AsHfI (P3m1), +2% biaxial strain in the (0001) plane, other dimensions held
functional: PBE+D3(BJ)
low-frequency dielectric constant: 19.7